Formula & Symmetry & Theory & Result \\
\hline
Co1 Na1 O4 Pt1 & P4122 & r²SCAN & density ρ 7.23 g cm⁻³; ΔE vs. competing phases 2 meV atom⁻¹; atomization energy per atom 4.47 eV per atom \\
C2 N1 Sc2 V1 & P63/mmc & r²SCAN & density ρ 4.55 g cm⁻³; ΔE vs. competing phases 27 meV atom⁻¹; atomization energy per atom 6.59 eV per atom; electronic density of states at the Fermi level N(EF) 0.36 per eV per atom \\